Computed values

[optB88-vdW//rev-vdW-DF2] Rh(C2H4)2(acac) adsorbed on Rh(111) precovered with 7.6 O per nm², 1.57 nm² cell, acac: acetylacetonate (remark: the same calculation in rev-vdW-DF2 missed its lab check on clean surfaces; it may split as it lands; the layer has a lower arrangement that the search missed; it binds differently on the clean surface): shift in adsorption energy vs. the clean surface (positive if weaker) = 0.59 eV
[r2SCAN+rVV10//rev-vdW-DF2] SiH4 adsorbate on RhSi(011) in the MnP structure type (axis setting b < a < c), Si-terminated and precovered with 15.2 Si atoms per nm², A = 1.58 nm² (remark: the same calculation in rev-vdW-DF2 missed its lab check on clean surfaces; it binds differently on the clean surface): shift in adsorption energy vs. the clean surface (positive if weaker) = 0.23 eV